Calculated properties

According to hybrid DFT (HSE06), GeHfS₂Te₂ (P3̄m1) has a theoretical band gap Eg of 0.00 eV.
At the HSE06+D3(BJ) level, C₂H₆Cd (P2₁/c) shows a theoretical band gap Eg of 4.79 eV.